First-principles data

According to LAK on r2SCAN geometries, a Zn atom (bonded to 4 O; 2.32 Å from the defect) at interstitial H (charge -1; as a hydroxyl; nearest metals Zn at 2.3 Å, In at 2.5 Å, Zn at 2.5 Å, In at 2.6 Å and Ga at 2.7 Å) in amorphous In-Ga-Zn oxide (In:Ga:Zn = 2:1:2) (remark: such values missed their lab check; a learned potential made the glass; it may ionize in a larger cell; metals trap two of the electrons, and in HSE06 such forms are almost never as stable as charge +1; includes a lasting rearrangement of the glass) has an electric quadrupole interaction constant C_Q(⁶⁷Zn) of 22.7 MHz.